First-principles data

crystal & space group & case & theory & remark & result \\
\hline
wurtzite AlN & P63mc & Sb on N's site, net spin 0 μB at charge +6 and 1 μB at charge +5 & HISS & one charge is never the lowest (negative U); an unsure charge correction; such barriers missed their lab check, and real ones can be far lower & classical barrier to hole trapping by the defect in charge state +5, from configuration-coordinate curves 0.01 eV; Marcus barrier height for hole trapping at the defect with charge +5 0.01 eV \\
bare tetragonal SrTiO3(001), TiO2-ended & - & ordered monolayer of C6H6O (R-OH → RO* + H*, R = phenyl, H* on a surface anion), 3.3 molecules per nm², 1 per cell & optB88-vdW on rev-vdW-DF2 geometries & not checked against measurements & average reaction energy per adsorbate (uncoated surface and gas as reference, negative = favourable) -1.92 eV \\
Si0.5Ge0.5(100) with each Si–Ge dimer capped by OH at Si and H at Ge, alternating sides along the row & - & etch step (*Ge)2(*GeH)Si(OH) + HBr(g) → (*Ge)(*GeH)SiBr(OH) + *GeH (HBr breaking the Si-Ge back bond), central Si with r(Si–O) = 1.66 Å and r(Si–Ge) = 2.39, 2.39, 2.46 Å before reaction, scissile bond 2.39 Å, A_cell = 1.22 nm² & transition-state theory on RPBE//r2SCAN+rVV10 & r2SCAN+rVV10 missed its lab check on barriers; one random arrangement of the alloy & log10 of the elementary-step rate per free surface site in s⁻¹ from the gas at p = 1 Torr and T = 25 °C -14.6; log10 of the elementary-step rate per free surface site in s⁻¹ from the gas at p = 1 Torr and T = 250 °C -7.5; log10 of the elementary-step rate per free surface site in s⁻¹ from the gas at p = 1 Torr and T = 600 °C -3.6 \\
monoclinic gallium oxide & - & defect pair of H in an interstitial position and a Li-for-Ga substitution (H_i–Li_Ga), Ga site type: 4 × O at mean 1.84 Å, spin polarization 1 μB at q = +2 and 2 μB at q = +1 & HISS & the same atoms are lower as another defect & generalized coordinate change ΔQ, charge states +2/+1 4.42 amu^½ Å; largest atom displacement on changing charge state, +2/+1 0.65 Å \\